Simulation summary

compound  symmetry  case  expt.  method  remark  electron effective mass [electron masses]
Hf3TiS8  P2/m  -  -  DFT (LDA)  doubtful  0.59
CuI  P3m1  -  CuI (F-43m): electron mass 0.3 m_e (from emission band temperature shift, exciton-electron collision emission)  PBE+D3(BJ)+SOC  -  0.22
Sn2SSe3  P21/m  sheet, 1 layer  -  r²SCAN+D3(BJ)  doubtful  0.33
GaBP2  R3m  -  -  DFT-r2SCAN  -  0.31
HfSSe  -  two-dimensional crystal  -  DFT (LDA)  -  0.30
GeSiN2O  Cc  -  -  DFT (LDA)  -  0.43
ordered Al0.5Ga0.5F3  P4/mmm  -  -  PBE+D3(BJ)  -  0.55
ordered BiOI0.25Br0.75  Pm  -  -  DFT (LDA)  -  0.69
PbSiCS  R3m  two-dimensional crystal, 2 layers thick  -  revPBE+D3(BJ)+SOC  doubtful: the differences between the cells may be largely numerical noise or rounding  0.24
ordered W0.5Mo0.5Se2  Pmmn  -  -  PBE+D3(BJ)  doubtful  0.75
InSe  R3m  two-dimensional crystal, 3 layers thick  -  DFT (LDA)  -  0.13
ordered CsIn0.5Al0.5Br0.5Cl2.5  I4mm  -  -  DFT-PBE  -  0.44
Li4SiO4  Cmcm  -  -  LAK  -  0.62
Ba2SrHfTi2O9  Cmmm  -  -  DFT-PBEsol  -  0.63
ordered Sn0.5SiGe1.5N4  Pm  -  -  DFT-PBEsol  -  0.31
In2SiGeO7  Cm  -  -  PBEsol+D3(BJ)  -  0.29